Computed values

compound, space group, theory, intraband plasma frequency [eV], root mean square (RMS) electron velocity on the Fermi surface [×10⁵ m/s], ρ·λ [×10⁻¹⁶ Ω m²], "ħω_p,min [eV]", max. plasma freq. [eV], ρ × λ (best axis) [×10⁻¹⁶ Ω m²]
AgIn4F12, I4/mmm, r²SCAN, 2.64, 7.72, 54.4, 2.61, 2.70, 52.8